Calculated properties

| crystal | symmetry | case | measured | method | remark | result |
|---|---|---|---|---|---|---|
| Te$_{2}$S$_{5}$ | No. 5 | - | - | r2SCAN+rVV10 | - | formation energy per atom 0.1 eV/atom |
| Al$_{2}$Se$_{3}$ | No. 12 | spin polarisation off | Al2Se3 (phase not stated): cohesive energy 3.93 eV per atom (heats of formation); Al2Se3 (α): density 3.91 g/cm³ | r2SCAN+rVV10 | - | density 3.65 g/cm3; cohesive energy (E$_{coh}$) 4.07 eV/atom |
| (100)-oriented AlNbMn$_{2}$ surface | No. 225 | - | - | DFT-PBEsol | - | E$_{surf}$ 2.6 J/m² |
| HfTi2O5 | P21/c | - | - | r2SCAN+U | - | largest atomic magnetic moment 0.65 μ_B; saturation magnetic polarisation J$_{s}$ 0.00 T; energy change from FM to the most stable non-FM ordering -15 meV per magnetic atom |
| Mn5AgAs2 | Pmmn | - | - | r2SCAN+rVV10 | - | net spin moment 0.1 μB/atom |
| orthorhombic perovskite RuGdO$_{3}$ | - | - | - | hybrid DFT (HSE06) | - | HSE06 mean altermagnetic band splitting 0.018 eV |
| Cu$_{2}$YO$_{4}$ | No. 15 | - | - | hybrid DFT (HSE06) | - | atomic volume 11 Å3/atom |
| VO$_{2}$H$_{2}$ | No. 164 | - | - | r2SCAN+U | - | net spin moment 0.0 μB/atom |
| VNbSrO$_{6}$ | No. 19 | - | - | r2SCAN+rVV10 | - | formation energy per atom -3.0 eV/atom |
| WCoMg$_{2}$O$_{6}$ | No. 12 | - | - | r2SCAN+U | - | bulk modulus B$_{0}$ 105 GPa |
| Ir$_{2}$CoNiO$_{6}$ | No. 31 | - | - | r2SCAN+U | - | formation energy per atom -1.1 eV/atom |
| SnPdFe$_{2}$ | No. 11 | - | - | DFT (r2SCAN) | the magnetic order is undecided | largest atomic magnetic moment 2.97 μ_B; saturation magnetic polarisation J$_{s}$ 1.00 T; absolute DOS spin polarization at E$_{F}$ 38 %; energy change from FM to the most stable non-FM ordering 0.0 meV per magnetic atom |